Relaxed structures from a DFT study of these cases:
- Ge on Ga's site with added H near the interface of SiO2 on the polar faces of GaN
- Ge on Ga's site near the interface of SiO2 on the polar faces of GaN

They can include metastable forms and reference structures, such as a clean host or a free molecule. Learned potentials proposed many of the starting structures, and made any amorphous part.

A periodic cell (Ga78GeH7N75O73Si33, charge +2), relaxed in r2SCAN:
267
Lattice="11.4786 0 0 -0.4415 11.4701 0 0.483 -0.349 25.1699" pbc="T T T"
N 2.314 8.861 0.43
N 8.472 7.212 0.512
N 4.603 11.134 0.597
N 9.394 4.197 0.706
N 6.261 4.898 0.747
N 3.232 5.751 0.721
N 0.128 6.495 0.718
N 5.424 8.027 0.684
N 1.902 0.481 0.842
N 1.022 3.487 0.85
N 10.722 9.577 0.822
N 7.734 10.371 0.848
N 10.326 1.204 0.904
N 7.209 1.945 0.896
N 4.122 2.742 0.967
Ga 1.89 7.079 1.25
Ga 10.265 7.749 1.24
Ga 4.082 9.365 1.19
Ga 3.73 0.902 1.332
Ga 8.026 5.445 1.256
Ga 7.213 8.562 1.306
Ga 1.043 10.107 1.294
Ga 6.77 0.131 1.363
Ga 8.991 2.446 1.428
Ga 2.774 4.014 1.43
Ga 11.134 4.755 1.354
Ga 5.009 6.218 1.357
Ga 0.575 1.721 1.486
Ga 5.892 3.204 1.516
Ga 9.471 10.906 1.48
N 10.265 7.79 3.245
N 4.102 9.335 3.212
N 6.767 0.14 3.339
N 3.689 0.91 3.329
N 11.159 4.737 3.325
N 8.072 5.508 3.261
N 4.998 6.27 3.314
N 1.909 7.06 3.252
N 7.207 8.55 3.276
N 1.033 10.086 3.272
N 0.597 1.696 3.418
N 8.966 2.454 3.393
N 5.88 3.207 3.441
N 2.778 3.994 3.375
N 9.437 10.862 3.415
Ga 1.922 0.392 3.942
Ga 3.226 5.787 3.932
Ga 0.131 6.535 3.89
Ga 8.523 7.271 3.918
Ga 5.427 8.067 3.88
Ga 2.356 8.832 3.903
Ga 10.757 9.553 3.929
Ga 7.654 10.335 3.938
Ga 4.558 11.099 3.925
Ga 10.305 1.187 4.009
Ga 7.206 1.918 3.995
Ga 4.095 2.696 3.988
Ga 1.011 3.49 3.988
Ga 9.389 4.255 3.957
Ga 6.331 5.011 3.962
N 1.906 0.39 5.913
N 7.192 1.933 5.948
N 1.014 3.477 5.938
N 9.386 4.26 5.927
N 6.318 5.017 5.933
N 3.246 5.778 5.905
N 0.14 6.529 5.884
N 8.523 7.279 5.905
N 5.444 8.066 5.882
N 2.361 8.838 5.888
N 10.764 9.563 5.899
N 7.659 10.34 5.915
N 4.564 11.105 5.91
N 10.307 1.178 5.972
N 4.093 2.706 5.959
Ga 6.775 0.142 6.534
Ga 3.662 0.899 6.522
Ga 8.961 2.464 6.527
Ga 5.875 3.229 6.54
Ga 2.766 4.005 6.543
Ga 11.162 4.742 6.529
Ga 5.004 6.289 6.515
Ga 1.913 7.05 6.487
Ga 10.288 7.799 6.524
Ga 7.217 8.564 6.495
Ga 4.121 9.33 6.495
Ga 9.441 10.834 6.522
Ga 0.614 1.685 6.553
Ga 8.065 5.514 6.592
Ga 1.028 10.093 6.556
N 1.939 7.054 8.431
N 6.789 0.144 8.506
N 3.658 0.883 8.485
N 0.64 1.681 8.534
N 8.949 2.461 8.467
N 5.86 3.252 8.51
N 2.753 4.03 8.511
N 11.158 4.717 8.499
N 10.266 7.799 8.496
N 7.189 8.564 8.51
N 4.178 9.299 8.524
N 9.464 10.815 8.488
N 8.027 5.506 8.587
N 5.035 6.359 8.557
N 1.043 10.092 8.555
Ga 10.299 1.183 9.013
Ga 4.072 2.706 9.023
Ga 0.167 6.524 9.013
Ga 7.195 1.956 9.105
Ga 9.387 4.221 9.145
Ge 5.492 8.09 9.078
Ga 2.338 8.79 9.136
Ga 7.711 10.379 9.149
Ga 4.579 11.161 9.102
Ga 1.926 0.397 9.23
Ga 0.999 3.468 9.174
Ga 3.227 5.805 9.164
Ga 8.535 7.268 9.201
Ga 10.765 9.542 9.204
Ga 6.267 4.985 9.285
N 10.278 1.2 10.893
N 4.013 2.698 10.911
N 0.24 6.519 10.884
N 5.57 8.253 11.013
N 7.173 1.921 11.053
N 9.364 4.211 11.092
N 3.23 5.773 11.077
N 2.391 8.789 11.093
N 7.791 10.382 11.096
N 4.565 11.166 11.082
N 8.508 7.254 11.175
N 10.799 9.476 11.249
N 1.946 0.39 11.301
N 0.938 3.429 11.337
N 6.17 4.898 11.349
H 5.337 7.311 11.317
Ga 4.096 9.409 11.477
Ga 2.758 3.958 11.633
Ga 6.841 0.145 11.696
Ga 8.954 2.41 11.67
Ga 5.759 3.003 11.711
Ga 11.107 4.856 11.654
Ga 10.359 7.587 11.696
Ga 9.577 10.925 11.677
Ga 3.755 1.012 11.757
Ga 0.454 1.548 11.768
Ga 7.999 5.438 11.809
Ga 1.907 6.997 11.797
Ga 7.385 8.662 11.88
Ga 1.09 10.023 11.933
Ga 4.646 5.554 12.435
H 3.617 4.238 13.075
O 10.606 6.079 13.075
O 10.977 0.331 13.195
O 4.887 1.986 13.187
H 1.754 6.883 13.309
O 8.911 1.944 13.418
O 6.181 11.26 13.417
O 8.161 5.313 13.587
O 7.364 8.904 13.669
O 1.461 9.716 13.659
O 4.787 6.571 13.895
Si 9.811 0.907 14.262
Si 9.587 5.585 14.273
Si 7.052 10.331 14.404
O 8.491 11.081 14.711
Si 4.93 2.401 14.799
O 5.992 3.651 14.859
O 10.141 4.228 14.919
O 3.543 10.615 14.928
Si 2.331 9.519 14.992
O 3.023 8.061 15.082
O 3.441 2.879 15.223
O 2.829 5.433 15.274
Si 3.863 6.705 15.253
O 9.598 6.813 15.315
O 10.557 1.668 15.468
O 5.406 1.188 15.731
O 0.958 3.495 15.682
O 6.078 10.227 15.7
Si 10.866 3.197 15.935
Si 2.476 3.987 15.929
O 7.317 5.842 16.033
Si 4.711 11.064 15.977
Si 6.734 4.312 16.17
O 1.458 9.732 16.309
Si 8.473 6.933 16.466
O 4.714 6.777 16.648
O 7.868 3.288 16.679
O 8.133 8.508 16.662
O 10.428 9.883 16.85
O 5.581 4.422 17.305
O 10.309 3.354 17.457
O 2.663 4.083 17.5
Si 0.421 9.643 17.523
Si 8.96 9.643 17.501
O 4.189 10.8 17.475
O 8.023 10.95 17.675
Si 5.232 5.888 17.935
O 9.072 6.454 17.885
Si 8.778 3.183 18.037
O 0.507 8.192 18.264
O 0.803 10.83 18.568
O 6.57 6.391 18.732
O 8.539 1.793 18.798
Si 2.691 4.829 18.928
Si 4.811 -0.17 19.014
Si 7.942 0.304 18.989
O 4.037 5.738 18.999
O 9.338 9.198 19.017
O 6.35 0.301 19.135
O 8.317 4.331 19.088
O 1.408 5.797 19.113
Si 8.11 5.94 19.091
O 3.903 1.154 19.256
Si 0.966 7.298 19.546
O 2.76 3.617 19.966
O 3.965 10.055 19.992
Si 1.12 -0.166 20.121
O 2.27 7.997 20.196
Si 3.068 2.076 20.313
O 8.071 11.059 20.334
O 1.609 1.35 20.397
Si 9.366 10.098 20.377
O 8.592 6.582 20.48
O 10.616 11.105 20.544
O 11.215 7.152 20.615
Si 2.831 9.335 20.916
O 1.594 10.366 21.058
Si 9.762 7.356 21.292
O 9.42 8.931 21.48
O 3.979 2.209 21.642
O 5.347 0.048 22.319
O 3.241 8.898 22.434
Si 4.846 1.495 22.787
O 9.686 6.755 22.824
O 5.732 8.967 23.403
O 4.928 4.464 23.515
O 11.084 4.582 23.546
O 1.115 7.661 23.516
O 6.071 2.244 23.557
O 9.773 2.228 23.63
O 8.383 4.436 23.645
O 2.335 5.05 23.564
O 6.984 6.561 23.648
O 1.129 1.196 23.73
O 7.803 -0.245 23.805
O 4.29 6.913 23.801
O 8.323 8.629 23.849
Si 2.301 8.702 23.757
O 9.928 10.647 23.829
Ga 5.614 10.711 23.752
O 3.711 1.067 23.941
Ga 6.621 4.01 23.95
Ga 0.769 5.907 23.914
Si 8.543 7.041 23.934
O 1.683 10.212 23.867
Si 9.807 3.77 24.045
Ga 10.864 0.894 24.087
Si 3.787 5.387 24.086
Si 5.75 7.563 24.075
Si 2.331 0.295 24.245
Si 8.459 10.168 24.24
H 7.665 1.57 25.038
H 1.515 3.09 24.994
H 11.145 9.346 24.974
H 4.682 2.421 25.121

A periodic cell (Ga78GeH7N75O73Si33), relaxed in r2SCAN:
267
Lattice="11.4786 0 0 -0.4415 11.4701 0 0.483 -0.349 25.1699" pbc="T T T"
N 2.311 8.86 0.414
N 8.47 7.213 0.503
N 4.602 11.131 0.583
N 9.392 4.196 0.687
N 6.26 4.896 0.728
N 3.23 5.747 0.703
N 0.125 6.492 0.703
N 5.423 8.026 0.669
N 1.899 0.48 0.827
N 1.02 3.486 0.835
N 10.72 9.577 0.806
N 7.733 10.371 0.83
N 10.325 1.204 0.889
N 7.209 1.943 0.879
N 4.121 2.74 0.95
Ga 1.887 7.075 1.248
Ga 10.266 7.749 1.24
Ga 4.08 9.363 1.191
Ga 3.728 0.901 1.332
Ga 8.025 5.443 1.256
Ga 7.211 8.563 1.307
Ga 1.04 10.106 1.295
Ga 6.768 0.132 1.362
Ga 8.988 2.446 1.425
Ga 2.772 4.011 1.425
Ga 11.131 4.753 1.352
Ga 5.007 6.215 1.351
Ga 0.574 1.721 1.484
Ga 5.89 3.201 1.508
Ga 9.469 10.905 1.475
N 8.071 5.505 3.245
N 1.907 7.057 3.233
N 10.264 7.787 3.229
N 4.101 9.332 3.191
N 6.765 0.139 3.321
N 3.688 0.907 3.311
N 11.156 4.735 3.311
N 4.997 6.266 3.294
N 7.207 8.549 3.26
N 1.032 10.085 3.256
N 0.595 1.695 3.403
N 8.964 2.453 3.378
N 5.878 3.205 3.423
N 2.776 3.991 3.359
N 9.436 10.862 3.397
Ga 1.921 0.39 3.946
Ga 3.225 5.784 3.932
Ga 0.13 6.534 3.895
Ga 8.523 7.269 3.918
Ga 5.425 8.064 3.881
Ga 2.356 8.829 3.903
Ga 10.756 9.552 3.93
Ga 7.652 10.335 3.939
Ga 4.556 11.095 3.926
Ga 10.303 1.185 4.012
Ga 7.203 1.916 3.996
Ga 4.094 2.692 3.99
Ga 1.01 3.488 3.991
Ga 9.387 4.253 3.961
Ga 6.328 5.009 3.964
N 1.904 0.389 5.897
N 7.189 1.932 5.934
N 4.092 2.701 5.944
N 1.012 3.475 5.926
N 9.384 4.258 5.917
N 6.318 5.014 5.918
N 3.244 5.773 5.886
N 0.14 6.527 5.87
N 8.524 7.275 5.885
N 5.445 8.061 5.852
N 2.362 8.835 5.862
N 10.764 9.56 5.882
N 7.658 10.342 5.893
N 4.561 11.1 5.885
N 10.306 1.177 5.958
Ga 6.767 0.138 6.542
Ga 3.663 0.89 6.535
Ga 8.957 2.461 6.534
Ga 5.871 3.228 6.549
Ga 2.766 4.002 6.55
Ga 11.162 4.741 6.539
Ga 5.002 6.289 6.523
Ga 1.916 7.052 6.495
Ga 10.287 7.798 6.53
Ga 7.214 8.563 6.495
Ga 4.124 9.323 6.507
Ga 9.44 10.831 6.526
Ga 0.614 1.681 6.562
Ga 8.062 5.514 6.598
Ga 1.032 10.087 6.562
N 1.942 7.054 8.417
N 6.781 0.142 8.485
N 3.658 0.871 8.474
N 0.632 1.68 8.527
N 8.944 2.461 8.46
N 5.854 3.253 8.504
N 2.75 4.02 8.501
N 11.156 4.717 8.492
N 5.03 6.352 8.523
N 10.265 7.798 8.486
N 7.194 8.567 8.469
N 4.185 9.287 8.476
N 1.048 10.087 8.527
N 9.468 10.815 8.473
N 8.023 5.508 8.578
Ga 10.293 1.18 9.019
Ga 4.068 2.69 9.034
Ga 0.177 6.531 9.018
Ga 7.183 1.947 9.112
Ge 5.489 8.096 9.104
Ga 7.703 10.377 9.132
Ga 1.925 0.383 9.227
Ga 0.997 3.465 9.189
Ga 9.382 4.222 9.152
Ga 3.23 5.805 9.154
Ga 8.524 7.279 9.206
Ga 2.371 8.799 9.189
Ga 10.78 9.543 9.207
Ga 4.568 11.114 9.16
Ga 6.253 4.994 9.289
N 10.265 1.195 10.895
N 3.999 2.692 10.915
N 0.231 6.507 10.884
N 7.176 1.935 11.048
N 5.621 8.209 10.95
N 9.357 4.213 11.091
N 3.221 5.757 11.057
N 2.392 8.787 11.068
N 7.78 10.391 11.064
N 4.569 11.138 11.062
H 5.421 7.26 11.247
N 8.521 7.256 11.179
N 10.795 9.486 11.237
N 1.931 0.38 11.279
N 0.927 3.42 11.317
N 6.161 4.902 11.353
Ga 6.784 0.126 11.649
Ga 11.105 4.854 11.65
Ga 3.771 0.954 11.695
Ga 8.942 2.407 11.677
Ga 5.746 2.997 11.715
Ga 2.749 3.95 11.658
Ga 10.365 7.602 11.677
Ga 9.56 10.912 11.672
Ga 0.451 1.529 11.757
Ga 7.996 5.447 11.808
Ga 1.927 7.046 11.765
Ga 7.331 8.669 11.834
Ga 1.143 9.981 11.904
Ga 4.138 9.339 12.149
Ga 4.627 5.619 12.402
H 3.508 4.253 13.095
O 10.629 6.053 13.095
O 10.968 0.335 13.2
O 4.888 2.028 13.2
H 1.781 6.816 13.274
O 6.78 0.014 13.422
O 8.994 2.041 13.449
O 8.174 5.308 13.593
O 7.425 9.016 13.62
O 1.37 9.702 13.684
O 4.813 6.433 13.982
Si 9.833 0.941 14.274
Si 9.595 5.592 14.278
Si 7.077 10.424 14.366
Si 4.934 2.417 14.798
O 8.512 11.141 14.793
O 6.014 3.648 14.896
O 10.128 4.271 15.017
Si 2.309 9.508 14.968
O 3.447 10.679 15.015
O 3.048 8.072 15.111
O 3.454 2.917 15.243
Si 3.86 6.703 15.283
O 9.579 6.842 15.306
O 2.781 5.471 15.369
O 10.589 1.684 15.495
O 6.053 10.258 15.629
O 0.96 3.51 15.74
O 5.382 1.208 15.756
Si 10.87 3.208 15.975
Si 2.481 3.996 15.962
Si 4.694 11.08 15.969
O 7.315 5.841 16.058
Si 6.741 4.309 16.195
O 1.422 9.657 16.305
Si 8.467 6.94 16.464
O 7.876 3.292 16.726
O 4.709 6.781 16.692
O 8.104 8.508 16.685
O 10.397 9.895 16.89
O 5.598 4.421 17.344
O 10.322 3.335 17.51
O 2.694 4.042 17.54
Si 0.404 9.628 17.518
Si 8.922 9.648 17.515
O 4.259 10.79 17.499
O 7.979 10.949 17.717
O 9.073 6.457 17.887
Si 5.238 5.887 17.959
Si 8.788 3.183 18.074
O 0.468 8.193 18.3
O 0.82 10.822 18.553
O 8.541 1.797 18.849
O 6.575 6.394 18.765
Si 2.703 4.818 18.945
Si 4.819 -0.159 19.024
Si 7.932 0.313 19.035
O 4.051 5.721 19.038
O 9.288 9.185 19.033
O 8.336 4.34 19.125
O 1.419 5.794 19.106
Si 8.12 5.948 19.099
O 6.343 0.335 19.219
O 3.89 1.16 19.239
Si 0.97 7.289 19.55
O 2.739 3.619 20.005
O 3.953 10.071 20.005
Si 1.12 -0.177 20.102
O 2.281 7.989 20.19
Si 3.065 2.072 20.308
O 1.611 1.335 20.398
Si 9.363 10.093 20.381
O 8.068 11.056 20.374
O 8.606 6.596 20.486
O 10.609 11.11 20.507
O 11.238 7.12 20.64
Si 2.824 9.333 20.914
O 1.569 10.343 21.052
Si 9.783 7.353 21.302
O 9.469 8.933 21.488
O 3.992 2.194 21.626
O 5.346 0.034 22.323
O 3.236 8.896 22.432
Si 4.849 1.484 22.78
O 9.694 6.753 22.833
O 5.736 8.961 23.384
O 6.075 2.239 23.54
O 4.925 4.458 23.5
O 11.083 4.58 23.526
O 2.336 5.057 23.543
O 1.111 7.661 23.504
O 9.782 2.228 23.605
O 8.38 4.422 23.619
O 6.99 6.561 23.637
O 1.128 1.194 23.711
O 7.801 -0.248 23.784
O 4.296 6.906 23.783
O 8.326 8.633 23.829
Si 2.295 8.703 23.757
Ga 5.613 10.701 23.76
O 9.925 10.652 23.809
O 3.705 1.069 23.926
Ga 6.619 4.007 23.945
Ga 0.766 5.905 23.91
Si 8.545 7.047 23.934
O 1.679 10.214 23.85
Si 9.806 3.768 24.031
Ga 10.865 0.895 24.083
Si 3.787 5.384 24.075
Si 5.752 7.561 24.066
Si 2.328 0.295 24.237
Si 8.459 10.171 24.229
H 7.666 1.566 25.022
H 1.512 3.087 24.981
H 11.145 9.343 24.958
H 4.676 2.419 25.104

A periodic cell (Ga78GeH7N75O73Si33, charge +1, net moment 1 μB), relaxed in r2SCAN:
267
Lattice="11.4786 0 0 -0.4415 11.4701 0 0.483 -0.349 25.1699" pbc="T T T"
N 2.312 8.86 0.421
N 8.471 7.212 0.507
N 4.603 11.132 0.589
N 9.393 4.196 0.697
N 6.26 4.896 0.737
N 3.231 5.748 0.711
N 0.127 6.493 0.711
N 5.423 8.026 0.676
N 1.9 0.48 0.834
N 1.021 3.486 0.843
N 10.721 9.577 0.813
N 7.733 10.371 0.838
N 10.325 1.204 0.896
N 7.208 1.944 0.887
N 4.121 2.741 0.958
Ga 1.889 7.077 1.249
Ga 10.265 7.749 1.24
Ga 4.082 9.364 1.19
Ga 3.729 0.901 1.331
Ga 8.025 5.444 1.256
Ga 7.212 8.563 1.306
Ga 1.041 10.106 1.294
Ga 6.769 0.131 1.362
Ga 8.989 2.446 1.426
Ga 2.773 4.012 1.429
Ga 11.132 4.754 1.353
Ga 5.008 6.216 1.354
Ga 0.575 1.72 1.484
Ga 5.891 3.202 1.513
Ga 9.469 10.905 1.478
N 1.908 7.058 3.242
N 10.264 7.788 3.237
N 4.101 9.332 3.2
N 6.766 0.139 3.329
N 3.688 0.908 3.319
N 11.157 4.736 3.318
N 8.071 5.506 3.253
N 4.997 6.267 3.303
N 7.207 8.55 3.267
N 1.032 10.085 3.263
N 0.596 1.695 3.41
N 8.965 2.453 3.386
N 5.879 3.205 3.433
N 2.777 3.992 3.368
N 9.436 10.861 3.407
Ga 1.921 0.39 3.945
Ga 3.226 5.785 3.933
Ga 0.131 6.534 3.893
Ga 8.522 7.269 3.918
Ga 5.426 8.065 3.88
Ga 2.356 8.83 3.902
Ga 10.757 9.552 3.929
Ga 7.652 10.334 3.941
Ga 4.557 11.097 3.925
Ga 10.304 1.185 4.01
Ga 7.204 1.916 3.996
Ga 4.094 2.693 3.989
Ga 1.01 3.488 3.989
Ga 9.388 4.254 3.958
Ga 6.329 5.01 3.964
N 1.905 0.388 5.905
N 7.19 1.93 5.941
N 1.012 3.475 5.931
N 9.384 4.258 5.921
N 6.317 5.015 5.926
N 3.245 5.776 5.896
N 0.14 6.528 5.877
N 8.522 7.277 5.896
N 5.445 8.062 5.864
N 2.361 8.836 5.872
N 10.764 9.561 5.89
N 7.657 10.34 5.906
N 4.562 11.101 5.895
N 10.306 1.177 5.965
N 4.092 2.702 5.952
Ga 6.768 0.138 6.542
Ga 3.664 0.891 6.531
Ga 8.959 2.461 6.53
Ga 5.873 3.228 6.543
Ga 2.766 4.003 6.545
Ga 11.162 4.74 6.533
Ga 5.003 6.291 6.522
Ga 1.915 7.052 6.492
Ga 10.287 7.798 6.525
Ga 7.213 8.563 6.499
Ga 4.123 9.325 6.5
Ga 9.439 10.831 6.523
Ga 0.615 1.682 6.556
Ga 8.063 5.513 6.595
Ga 1.031 10.088 6.56
N 1.941 7.058 8.425
N 6.779 0.14 8.499
N 3.661 0.872 8.482
N 0.637 1.679 8.529
N 8.945 2.459 8.462
N 5.857 3.252 8.505
N 2.752 4.024 8.505
N 11.157 4.717 8.494
N 5.033 6.359 8.542
N 10.264 7.798 8.489
N 7.186 8.564 8.493
N 4.181 9.292 8.488
N 1.047 10.087 8.541
N 9.465 10.814 8.479
N 8.024 5.506 8.582
Ga 10.296 1.18 9.014
Ga 4.071 2.695 9.025
Ga 0.173 6.528 9.012
Ga 7.187 1.949 9.106
Ga 9.384 4.22 9.147
Ge 5.482 8.1 9.1
Ga 7.706 10.377 9.14
Ga 4.568 11.123 9.143
Ga 1.926 0.388 9.227
Ga 0.998 3.466 9.179
Ga 3.228 5.806 9.156
Ga 8.528 7.274 9.2
Ga 2.366 8.799 9.167
Ga 10.773 9.541 9.202
Ga 6.258 4.989 9.284
N 10.272 1.197 10.892
N 4.008 2.691 10.909
N 0.236 6.515 10.881
N 7.173 1.924 11.047
N 5.584 8.24 10.982
N 9.361 4.211 11.09
N 3.223 5.763 11.064
N 2.407 8.793 11.074
N 7.787 10.387 11.08
N 4.563 11.131 11.076
N 8.512 7.255 11.174
N 10.799 9.479 11.24
N 1.939 0.384 11.287
N 0.933 3.423 11.325
N 6.166 4.897 11.347
H 5.389 7.29 11.282
Ga 2.755 3.952 11.638
Ga 11.108 4.856 11.648
Ga 6.807 0.132 11.667
Ga 3.768 0.978 11.72
Ga 8.947 2.406 11.67
Ga 5.753 2.998 11.71
Ga 10.361 7.594 11.682
Ga 9.572 10.918 11.671
Ga 0.454 1.536 11.76
Ga 7.997 5.441 11.805
Ga 1.92 7.029 11.773
Ga 7.353 8.665 11.849
Ga 4.115 9.37 11.879
Ga 1.122 9.997 11.909
Ga 4.636 5.578 12.413
H 3.574 4.244 13.076
O 10.614 6.07 13.079
O 10.976 0.334 13.194
O 4.884 2.006 13.19
H 1.771 6.858 13.285
O 6.702 -0.079 13.425
O 8.953 1.992 13.432
O 8.165 5.314 13.587
O 7.371 8.963 13.638
O 1.414 9.713 13.667
O 4.809 6.504 13.93
Si 9.824 0.923 14.264
Si 9.589 5.591 14.27
Si 7.061 10.383 14.381
O 8.507 11.105 14.743
Si 4.929 2.411 14.793
O 6 3.653 14.871
O 10.134 4.248 14.957
Si 2.323 9.518 14.973
O 3.498 10.653 14.959
O 3.047 8.073 15.077
O 3.444 2.901 15.228
O 2.808 5.457 15.313
Si 3.867 6.708 15.258
O 9.589 6.828 15.307
O 10.574 1.676 15.478
O 5.391 1.204 15.744
O 0.958 3.508 15.703
O 6.066 10.249 15.665
Si 10.867 3.204 15.948
Si 2.477 3.997 15.939
O 7.315 5.844 16.041
Si 4.701 11.077 15.969
Si 6.735 4.313 16.175
O 1.45 9.693 16.305
Si 8.47 6.938 16.461
O 7.869 3.292 16.695
O 4.713 6.784 16.662
O 8.121 8.51 16.669
O 10.419 9.885 16.86
O 5.587 4.425 17.317
O 10.313 3.349 17.476
O 2.674 4.069 17.514
Si 0.417 9.633 17.516
Si 8.947 9.646 17.501
O 4.216 10.796 17.481
O 8.009 10.951 17.688
Si 5.234 5.892 17.939
O 9.072 6.456 17.882
Si 8.781 3.186 18.048
O 0.491 8.189 18.275
O 0.811 10.822 18.559
O 6.571 6.395 18.742
O 8.538 1.797 18.815
Si 2.697 4.826 18.932
Si 4.816 -0.167 19.014
Si 7.94 0.309 19.003
O 4.042 5.735 19.01
O 9.32 9.195 19.019
O 8.323 4.337 19.1
O 1.412 5.794 19.113
Si 8.113 5.945 19.09
O 6.349 0.313 19.165
O 3.9 1.155 19.248
Si 0.967 7.294 19.546
O 2.757 3.618 19.978
O 3.963 10.06 19.994
Si 1.122 -0.17 20.108
O 2.272 7.996 20.192
Si 3.068 2.074 20.307
O 8.072 11.06 20.346
O 1.609 1.346 20.389
Si 9.366 10.097 20.375
O 8.597 6.589 20.478
O 10.617 11.106 20.527
O 11.223 7.141 20.623
Si 2.829 9.335 20.913
O 1.588 10.362 21.053
Si 9.769 7.356 21.294
O 9.438 8.933 21.48
O 3.981 2.2 21.635
O 5.345 0.041 22.32
O 3.239 8.897 22.431
Si 4.847 1.489 22.783
O 9.687 6.754 22.825
O 5.733 8.964 23.393
O 6.072 2.241 23.547
O 4.926 4.461 23.507
O 11.082 4.583 23.535
O 1.115 7.66 23.509
O 9.778 2.228 23.617
O 8.381 4.429 23.632
O 2.335 5.052 23.554
O 6.987 6.562 23.642
O 1.129 1.194 23.719
O 7.802 -0.247 23.793
O 4.292 6.909 23.792
O 8.324 8.631 23.839
Si 2.299 8.702 23.756
O 9.927 10.649 23.818
Ga 5.613 10.706 23.755
O 3.708 1.068 23.934
Ga 6.619 4.008 23.947
Ga 0.767 5.906 23.912
Si 8.544 7.044 23.932
O 1.682 10.213 23.857
Si 9.806 3.769 24.038
Ga 10.865 0.895 24.084
Si 3.787 5.385 24.08
Si 5.75 7.562 24.07
Si 2.33 0.294 24.241
Si 8.459 10.169 24.233
H 7.665 1.568 25.03
H 1.514 3.089 24.988
H 11.144 9.344 24.966
H 4.678 2.42 25.112
